When the (112̄0) surface plane of CsTlZn₂Sb₂ in P3̄m1 (thickness t = 11.3 Å) is calculated with PBEsol+U (remark: doubtful: it includes the strain energy of another functional's geometry), the surface formation energy is 0.38 J/m2.
We ran HSE06 on the (100) surface plane of high-temperature BaGeO₃ (thickness t = 4.6 Å) and found that its surface formation energy is 0.51 J/m2.
When the (001) surface plane of MnCo₈ in I4/mmm (thickness t = 6.9 Å) is calculated with r2SCAN, the surface formation energy is 2.40 J/m2.
When the (110) surface of Pd2P in Fm-3m (10.0 Å film) is calculated with vdW-DF3-opt2 (remark: doubtful: it includes the strain energy of another functional's geometry), the surface formation energy is 1.08 J/m2.
We ran r2SCAN on the (110) surface of LaCoPdP2 in P4/nmm (8.2 Å film) and found that its surface formation energy is 1.31 J/m2.
When the (001) surface plane of NbWB in Cmcm (thickness t = 6.3 Å) is calculated with r2SCAN+SOC, the surface formation energy is 3.74 J/m2.
When the (110) surface plane of ZrTaC in C2/m (thickness t = 12.1 Å) is calculated with r2SCAN, the surface formation energy is 2.84 J/m2.
We ran MS0 on the (110) surface plane of Nb₂Ru₃Al in P4/mmm (thickness t = 6.6 Å) (remark: doubtful: it includes the strain energy of another functional's geometry) and found that its surface formation energy is 2.39 J/m2.
When the (112̄0) surface plane of Li₂CaAg₂As₂ in R3̄m (thickness t = 11.0 Å) is calculated with PBEsol, the surface formation energy is 0.89 J/m2.
When the (100) surface of YAu2Al2 in I4/mmm (10.2 Å film) is calculated with TM (remark: doubtful: it includes the strain energy of another functional's geometry), the surface formation energy is 1.56 J/m2.
We ran r2SCAN on the (100) surface plane of TaCo₅ in Cmmm (thickness t = 3.6 Å) and found that its surface formation energy is 2.56 J/m2.
We ran PET-MAD-S 1.6 (machine-learned potential) on the (100) surface plane of Pt₂Ag in P2₁/m (thickness t = 8.1 Å) and found that its surface formation energy is 1.45 J/m2.